{"compound": "CsCl-type HgMn", "space_group": "Pm-3m", "method": "DFT-PBEsol", "electronic DOS in a window of about ±0.4 eV centered on the Fermi energy [states/eV per atom]": 0.586, "largest atomic spin magnetic moment [μB]": 3.550, "measured": "ordered moment = 3.7 μB (powder, for Mn, neutron diffraction)"}
{"compound": "cobalt aluminide", "space_group": "R-3m", "system": "ordered R-3m structure", "method": "DFT-PBE", "electronic DOS in a window of about ±0.4 eV centered on the Fermi energy [states/eV per atom]": 0.908, "electron spin polarization in an energy window around EF [%]": -38.11, "largest atomic spin magnetic moment [μB]": 0.765}
{"compound": "NiPtCd2Al8", "space_group": "P2/m", "method": "DFT-PBE", "electronic DOS in a window of about ±0.4 eV centered on the Fermi energy [states/eV per atom]": 0.307}
{"compound": "Ti5VC6", "space_group": "C2/m", "method": "DFT-r2SCAN", "electronic DOS in a window of about ±0.4 eV centered on the Fermi energy [states/eV per atom]": 0.229}
{"compound": "cubic cobalt diselenide", "space_group": "Pa-3", "system": "uniaxial strain ∥ [111]: +1%", "method": "DFT-PBE", "electronic DOS in a window of about ±0.4 eV centered on the Fermi energy [states/eV per atom]": 0.722, "total energy per atom referenced to zero strain [meV/atom]": 0.782, "uniaxial stress σ (positive in tension) [GPa]": 1.450}
{"compound": "TaMo3S6Se2", "space_group": "Pm", "method": "PBE+D3(BJ)", "remark": "doubtful", "electronic DOS in a window of about ±0.4 eV centered on the Fermi energy [states/eV per atom]": 0.251}
{"compound": "Co2Ni3Si10", "space_group": "R-3m", "system": "under biaxial strain of +1.6% in the (0001) plane, other dimensions fixed", "method": "DFT-PBEsol", "electronic DOS in a window of about ±0.4 eV centered on the Fermi energy [states/eV per atom]": 0.239, "total energy per atom referenced to zero strain [meV/atom]": 7.898, "mean in-plane stress σ∥ (positive = tensile) [GPa]": 5.946}
{"compound": "TaWSe4", "space_group": "C2/m", "system": "+1% uniaxial strain along [001]", "method": "PBE+D3(BJ)", "remark": "doubtful", "electronic DOS in a window of about ±0.4 eV centered on the Fermi energy [states/eV per atom]": 0.455}
{"compound": "Al6N3P2As", "space_group": "P3m1", "system": "lattice fixed to that of Ga6N3P2As", "method": "DFT (LDA)", "electronic DOS in a window of about ±0.4 eV centered on the Fermi energy [states/eV per atom]": 0.065}
{"compound": "CsW2Se6", "space_group": "Fd-3m", "method": "DFT-PBE", "electronic DOS in a window of about ±0.4 eV centered on the Fermi energy [states/eV per atom]": 0.622}
{"compound": "tantalum hemicarbide", "space_group": "Pbcn", "system": "lattice fixed to that of Mo2C", "method": "DFT-PBE", "electronic DOS in a window of about ±0.4 eV centered on the Fermi energy [states/eV per atom]": 0.330}
{"compound": "molybdenum monocarbide", "space_group": "P6_3/mmc", "system": "lattice fixed to that of MoN", "method": "AM05", "electronic DOS in a window of about ±0.4 eV centered on the Fermi energy [states/eV per atom]": 0.348}